Simulation summary

At the HSE06 level, the (11-20) facet of rhombohedral Hf2MgC (R-3m, rhombohedral) (9.8 Å slab) (remark: doubtful: it includes the strain energy of another functional's geometry) shows a surface energy γ of 2.23 J/m2.
According to HSE06, the (11-20) facet of rhombohedral Zn3BeSe4 (R3m, rhombohedral) (7.8 Å slab) has a surface energy γ of 0.32 J/m2.
At the HISS level, the (100) facet of orthorhombic ZnMg3O4 (Imm2, orthorhombic) (7.0 Å slab) (remark: doubtful: it includes the strain energy of another functional's geometry) shows a surface energy γ of 1.29 J/m2.
According to r2SCAN, the (10-11) facet of rhombohedral Ag3Pt2 (R-3m, rhombohedral) (7.2 Å slab) has a surface energy γ of 1.47 J/m2.
At the LDA level, the (110) surface of ThSi2-type YSi2 (I41/amd) (13.8 Å film) (remark: doubtful: it includes the strain energy of another functional's geometry) shows a surface energy γ of 0.98 J/m2.
At the r2SCAN level, the (110) facet of cubic RuPu (Pm-3m, cubic) (4.7 Å slab) (remark: doubtful) shows a surface energy γ of 1.19 J/m2.
According to TM, the (11-20) facet of trigonal Al2CuNi2 (P3m1, trigonal) (7.9 Å slab) (remark: doubtful: it includes the strain energy of another functional's geometry) has a surface energy γ of 1.97 J/m2.
At the PBEsol level, the (10-10) surface of Y3RhGa3Si2 (P-62m) (5.9 Å film) shows a surface energy γ of 1.40 J/m2.
According to LDA, the (110) facet of cubic FeWV2 (Fm-3m, cubic) (4.2 Å slab) (remark: doubtful: it includes the strain energy of another functional's geometry) has a surface energy γ of 3.31 J/m2.
According to r²SCAN+SOC, the (110) surface of BaMg3Ga2 (C2/m) (8.8 Å film) (remark: doubtful: it includes the strain energy of another functional's geometry) has a surface energy γ of 0.87 J/m2.
At the r2SCAN level, the (001) surface of Zn2SiF8 (C2/m) (8.5 Å film) shows a surface energy γ of 0.24 J/m2.
According to PET-OMat-S (machine-learned potential), the (11-20) facet of hexagonal SnZr4C2Sb (P-6m2, hexagonal) (5.1 Å slab) has a surface energy γ of 1.71 J/m2.
According to r²SCAN+SOC, the (100) surface of Cs2SnCl3Br (I4mm) (13.7 Å film) (remark: doubtful: it includes the strain energy of another functional's geometry) has a surface energy γ of 0.11 J/m2.
According to PBEsol, the (100) facet of tetragonal CdFrP (P4/nmm, tetragonal) (15.7 Å slab) has a surface energy γ of 0.41 J/m2.
According to EAM (force field), the (101) surface of ZrTi4 (I4/m) (10.5 Å film) has a surface energy γ of 1.57 J/m2.
At the HSE03 level, the (110) surface of Nb5Se4 (I4/m) (20.9 Å film) (remark: doubtful: it includes the strain energy of another functional's geometry) shows a surface energy γ of 0.62 J/m2.